First-principles data

baddeleyite (ZrO2), zirconium-site manganese
functional: DD-RSH-CAM
remark: less sure for a partly filled d or f shell; this method missed its lab check
transition level ε(2-/-) measured from the VBM: 2.91 eV
transition level ε(2-/-) measured down from the CBM: 3.37 eV